First-principles data

[r2SCAN+rVV10] fluorinated (-111) surface of monoclinic HfO2 with 18.3 F atoms per nm², top Hf atom (originally bonded to 6 F; already out on the surface, 6.3 Å from its lattice site) carrying 2 tfac (the surface has 2 F fewer; tfac = trifluoroacetylacetonate), after surface restructuring, in a cell of 1.31 nm² (remark: crowded by its periodic images; the surface has many rebuilt forms, and lower ones may exist; the surface is metastable, as it has a lower form): atoms-in-molecules (AIM) Bader charge of Hf = 2.84 e, overall QTAIM (Bader) charge of the ligands = -1.18 e, distance the Hf atom is displaced outwards = -0.07 Å, smallest bond length linking the hafnium atom to the surface = 2.09 Å, number of bonds still linking the Hf atom to the surface = 3
[r2SCAN+rVV10] amorphous HfOF2, top Hf atom (originally bonded to 6 F) carrying 1 TMEDA (TMEDA = tetramethylethylenediamine), 1.39 nm^2 surface supercell (remark: one site of one small amorphous model): atoms-in-molecules (AIM) Bader charge of Hf = 2.84 e, overall QTAIM (Bader) charge of the ligands = 0.28 e, distance the Hf atom is displaced outwards = 0.31 Å, smallest bond length linking the hafnium atom to the surface = 2.09 Å, number of bonds still linking the Hf atom to the surface = 5